Simulation summary

With r²SCAN+D4, we obtain for montroydite (HgO) in Pnma a magnetization M of 0.00 μ_B/atom.
Calculations on YCu in Cmcm with r²SCAN yield a magnetization M of 0.00 μ_B/atom.
Calculations on Ru$_{2}$GaAl$_{2}$ in I4mm with r²SCAN yield a magnetization M of 0.00 μ_B/atom.
Calculations on ThNI in P4/nmm with r²SCAN+D4 yield a magnetization M of 0.00 μ_B/atom.
With r²SCAN+rVV10, we obtain for Li$_{2}$La$_{2}$AsI$_{5}$ in Cmmm a magnetization M of 0.00 μ_B/atom.
Calculations on CuHg$_{2}$AlTe$_{4}$ in I-42m with HSE yield a magnetization M of 0.00 μ_B/atom.
With r²SCAN, we obtain for Bi2ScO4I in P4/mmm a magnetization M of 0.00 μ_B/atom.
Calculations on Pb$_{2}$LuSbO$_{6}$ in C2/c with r²SCAN yield a magnetization M of 0.00 μ_B/atom.